{"formula": "NbC", "sg": "Fm-3m", "case": "vacancy-assisted indium migration, on the Nb sublattice, in a pair with one Nb vacancy", "xc": "RPBE on r2SCAN geometries", "remark": "not checked against measurements; the ideal crystal is unstable in this method; an upper bound; activation energies built on it missed their lab check", "barrier to long-range 3D migration [eV]": 3.51, "highest transition-state energy among the impurity hops, referenced to the ground-state impurity–vacancy complex [eV]": 1.36}
{"formula": "diffusion of the O vacancy along the Σ13 (510)[001] symmetric tilt grain boundary in rock-salt MgO", "case": "charge +2", "xc": "r2SCAN", "remark": "this method missed its lab check; no finite-size charge correction", "ΔE_m ([001]) [eV]": 1.47, "ΔE_m ([1-50]) [eV]": 2.33, "lowest-direction migration energy relative to bulk [eV]": -0.76}
{"formula": "diffusion of the pair of substitutional Sb and a vacancy on Si sites along the Σ3 (111)[1-10] symmetric tilt grain boundary in fluorite NiSi2", "xc": "RPBE", "remark": "not checked against measurements", "ΔE_m ([1-10]) [eV]": 1.82, "ΔE_m ([11-2]) [eV]": 1.82, "lowest-direction migration energy relative to bulk [eV]": 0.46, "migration barrier in the easiest direction minus the bulk's, plus the segregation energy [eV]": 0.04}
{"formula": "Zr", "sg": "P63/mmc", "case": "vacancy-assisted gold migration, on the Zr sublattice, in a pair with one Zr vacancy", "xc": "PBEsol on r2SCAN geometries", "remark": "not checked against measurements", "E_m in the (001) plane [eV]": 0.93, "upper bound on the barrier to 3D long-range migration, E_m [eV]": 1.03, "highest transition-state energy among the impurity hops, referenced to the ground-state impurity–vacancy complex [eV]": 0.93, "binding energy of the solute–vacancy pair (positive values mean binding) [eV]": 0.11}